Simulation summary

Calculations on gaseous TiCpH (name: (cyclopentadienyl)hydridotitanium) with B2GP-PLYP-D3(BJ)//ωB97X-D3(BJ) (remark: not checked against measurements) yield a vertical IE of 6.63 eV, an IE_ad of 6.59 eV and an electron affinity (vertical) of 0.15 eV.